Computed values

PBEsol+D3(BJ) run on AuAsO₄ in I4̄ (remark: doubtful: it includes the strain energy of another functional's geometry) finished: formation energy = -0.45 eV per atom
MACE-MPA-0 (machine-learned potential) run on BaSrCuO₃ in C2/c finished: formation energy = -2.12 eV per atom
DFT-HSE06 run on InGa2AlP4 in P3m1 finished: formation energy = -0.49 eV per atom
DFT-PBEsol run on Hf₄NbMoC₄N₂ in C2 finished: formation energy = -0.91 eV per atom